- monoclinic zirconia (#14), Cl_O defect, charge 0, spin 1/2, on the O site with 3 Zr at a mean 2.09 Å, about C1 symmetry, nucleus: Zr with 7 O at 2.03 to 2.32 Å, 4.02 Å from the atom with the most spin: PBEsol on HSE06 geometries (remark: hardly checked against measurements for such a metal; much of the isotropic part may be the PAW potential's error; the isotropic part is numerically unsure by about 3 MHz; the orbital term is left out, and may be large; the isotropic part lacks core polarization) ⁹¹Zr Fermi contact term A_iso 4.96 MHz